Calculated properties

1. hexagonal Zr3Sc4RbN8 in P63/mmc: DFT (r2SCAN) heat of formation -1.90 eV per atom